[DSH] C23H12F3NO6Te4 (P-1): calculated smallest direct gap = 2.220 eV
[r2SCAN+D3(BJ)] trigonal NbPt4Se8Te2 (P3m1, no. 156), +1.6% equibiaxial strain in (0001): perpendicular strain ε⊥ along the (0001) normal = -3.019 %
[PBEsol+SOC] tetragonal MnNa2Se4Sn (I-4, no. 82): magnetic moment per atom = 0.0 μB/atom
[rigid-ion Morse (force field)] tetragonal O8Si2SnZr (I-4, no. 82), +3% equibiaxial strain in (001): average volume per atom = 10 A^3/atom